DFT (r2SCAN) predicts that K2SrZn2Se3S in P1 (P1 order with 44% unlike pairs) has a conduction-band effective mass of 0.27 m_e.
PET-OMat-S (machine-learned potential) gives trigonal NiAg$_3$InBi in P3m1 an E$_f$ of 0.1 eV atom⁻¹.
PBEsol+U gives trigonal Pb$_2$NiF$_6$ in P$\bar{3}$m1 (remark: doubtful) a conduction-band effective mass of 0.84 m_e.
optPBE-vdW predicts that rhombohedral AgAu$_2$Sn$_4$ in R$\bar{3}$m (remark: doubtful) has a DOS within ~0.2 eV of E$_F$ of 0.424 states/eV per atom.
DFT (PBEsol) predicts that orthorhombic Cd$_3$Mg$_2$Se$_5$ in Imm2 has a V/N of 27 Å3/atom.
DD-RSH-CAM predicts that rhombohedral BaGa$_2$In$_2$O$_7$ in R32 has a calculated VBM–CBM gap of 5.0 eV.
DFT (LDA) gives tetragonal Fe$_2$Pt$_5$Zn in I4/mmm (spins ferromagnetic) a DOS within ~0.4 eV of E$_F$ of 0.808 states/eV per atom, a near-E$_F$ spin polarization of -10.90 % and a maximum local spin moment of 2.890 μ_B.
DFT (r2SCAN) gives monoclinic Pd$_5$PtC$_2$ in C2 a D$_{calc}$ of 11.79 g/cm³, a mean nearest-neighbour distance of 2.054 Å, an a of 8.819 Å, a unit-cell parameter b of 5.069 Å, a c-axis length of 5.613 Å and an angle between the a and c axes of the conventional cell of 122.5 degrees.
DFT (r2SCAN) gives BaRu2Ga5 in Immm (+1% biaxial strain in the (001) plane, other dimensions held) a mean nearest-neighbour distance of 2.582 Å, a minimum distance from Ga to its nearest neighbors of 2.357 Å and a longest Ga–X distance (X = first-shell neighbor) of 3.279 Å.
DFT (r2SCAN) gives orthorhombic Y$_3$Sc$_2$AlN$_6$ in Pmm2 a V/N of 13 Å3/atom.
DFT (r2SCAN) predicts that hexagonal PtSn has a DOS within ~0.2 eV of E$_F$ of 0.348 states/eV per atom, an avg. Fermi velocity v$_F$ of 10.30 10⁵ m/s, a Voigt–Reuss–Hill shear modulus of 48.47 GPa, a modulus of elasticity (Hill average) of 130.9 GPa, a C$_{11}$ of 187.7 GPa and a C$_{12}$ of 134.2 GPa.
DFT (PBEsol) predicts that trigonal Nb$_3$Si$_5$C$_8$ in P3m1 (at 8 GPa) has a DOS within ~0.4 eV of E$_F$ of 0.350 states/eV per atom.
DFT (LDA) gives cubic TiTaFeCo in F$\bar{4}$3m a DOS within ~0.2 eV of E$_F$ of 1.257 states/eV per atom, an avg. Fermi velocity v$_F$ of 2.773 10⁵ m/s, a near-E$_F$ spin polarization of 1.54 % and a maximum local spin moment of 0.551 μ_B.
DFT (PBEsol) gives rhombohedral Mg$_2$Pb$_3$S$_3$Se$_2$ in R$\bar{3}$m a calculated VBM–CBM gap of 0.4 eV.
HSE06+D3 predicts that Ge6H12N3OP in R3m has a calculated lowest direct band-gap energy E$_{dir}$ of 3.864 eV.
r2SCAN+rVV10 gives monoclinic Hf$_2$Pt$_2$S$_3$Se$_5$ in Pm a conduction-band effective mass of 0.46 m_e.
DFT (PBEsol) gives monoclinic Sc$_6$Bi$_2$SbTe$_3$ in C2/m an E$_f$ of -1.0 eV atom⁻¹.
rVV10 predicts that trigonal HfVSn$_2$S$_8$ in P3m1 (spins alternating (10-10) planes) has a magnetic moment of 0.0 μ_B/atom.
hybrid DFT (HSE06) predicts that monoclinic TaNbO$_5$ in Cm (+3% shear strain between [001] and [010]) has a calculated lowest direct band-gap energy E$_{dir}$ of 4.523 eV, a strain energy of 1.144 meV atom⁻¹ and a stress in shear of 0.679 GPa.
HSE06+BSE predicts that monoclinic benzene (C$_6$H$_6$) in P2$_1$/c (at 1 GPa) has a binding energy of the first direct exciton of 1.883 eV and an index of refraction at 589 nm (excitons included) of 1.900.
hybrid DFT (HSE06) gives cubic NiInSn in F$\bar{4}$3m an E$_f$ of -0.2 eV atom⁻¹.
DFT (r2SCAN) predicts that tetragonal HgZn$_3$Se$_4$ in P$\bar{4}$m2 has a bulk modulus B of 61 GPa.
DFT (r2SCAN) gives tetragonal MgAl$_2$Se$_2$S$_2$ in P$\bar{4}$ a calculated lowest direct band-gap energy E$_{dir}$ of 3.609 eV.
DFT (PBEsol) gives Sc2Cu2Sn in P4/mbm a V/N of 17 Å3/atom.
PET-OMAD-S (machine-learned potential) gives hexagonal SrIn$_2$ in P6/mmm a bulk modulus B of 28 GPa.
EV93 gives rhombohedral Ir$_2$Co$_5$ in R$\bar{3}$m (+2.25% biaxial strain in the (0001) plane, other dimensions held) a DOS within ~0.2 eV of E$_F$ of 1.231 states/eV per atom, a near-E$_F$ spin polarization of -48.63 % and a maximum local spin moment of 1.863 μ_B.
DFT (PBEsol) gives tetragonal K$_2$InH$_5$ in P4/mmm a conduction-band effective mass of 0.40 m_e.
DFT (PBEsol) gives trigonal Pb$_2$Mg$_3$SnS$_6$ in P3m1 a lowest Γ-point phonon frequency excluding acoustic modes (imaginary reported as negative) of 41.25 cm-1.
DFT (r2SCAN) predicts that BaSiV2O8 in P-3m1 (remark: doubtful) has a conduction-band effective mass of 2.93 m_e.
DFT (r2SCAN) predicts that Au2CuIn in Fm-3m has a D$_{calc}$ of 13.95 g/cm³, a mean nearest-neighbour distance of 2.807 Å, an a of 6.483 Å and an average distance from the In site to its 8 nearest neighbors of 2.807 Å.
DFT (r2SCAN) predicts that Hg2Zn5S7 in I-4m2 (-3% biaxial strain in the (001) plane) has a conduction-band effective mass of 0.19 m_e.
DFT (LDA) predicts that Fe2Co3In in C2/m has a DOS within ~0.2 eV of E$_F$ of 0.905 states/eV per atom, a near-E$_F$ spin polarization of -54.15 % and a maximum local spin moment of 2.512 μ_B.